{"compound": "CrCoS2I2", "system": "freestanding sheet", "method": "PBEsol+U", "density of states within about 0.2 eV of the Fermi energy [states/eV per atom]": 0.288, "spin polarization around the Fermi energy [%]": 96.05, "maximum site-projected spin moment [μB]": 3.136}